melt-quenched amorphous SiYBOx (Si:Y:B = 56:31:13) was studied in r2SCAN+rVV10 (remark: a learned potential made the glass), where its density (d) equals 3.283 g/cm3, its modulus of elasticity in tension equals 84.152 GPa, its average cation CN equals 4.659, its average bond length equals 1.907 Å and its energy of formation from the elements equals -3.199 eV atom⁻¹.